crystal; symmetry; case; method; remark; result
Hf6TiN7; R-3; neutral hydrogen interstitial defect, 28-site supercell; HSE12s; -; density of electronic states g(E) within roughly 0.4 eV on either side of the Fermi level 0.269 states/eV per atom
Pd5BiAs; P4/mmm; -; PBEsol+DMFT; -; "largest lasting magnetic moment of any d shell in the paramagnetic regime 0.025 μ_B; max. instantaneous d moment 0.714 μ_B"
GeSi11C2; Cm; -; HISS; -; density of electronic states g(E) within roughly 0.4 eV on either side of the Fermi level 0.009 states/eV per atom
IrRh2Pt12; I4/m; -; vdW-DF; doubtful: it includes the strain energy of another functional's geometry; excess enthalpy over a mechanical mixture of I4/m RhPt4 and I4/m IrPt4 -0.923 meV/atom
Fe2Pt; Fd-3m; iridium-on-platinum substitution, substituted fraction x = 1/8; DFT-r2SCAN; doubtful; total spin magnetic moment of the cell 48.34 μ_B
NiCuC4N4; -; atomically thin sheet; DFT-PBEsol; -; VBM depth below vacuum 6.29 eV
LaYGe3; Cmcm; (0 0 1) surface plane, film thickness 8.0 Å; HISS; doubtful: it includes the strain energy of another functional's geometry; surface energy 0.92 J/m2
enargite-type Cu3SbS4; -; -; OFR2; -; density of electronic states g(E) within roughly 0.4 eV on either side of the Fermi level 0.263 states/eV per atom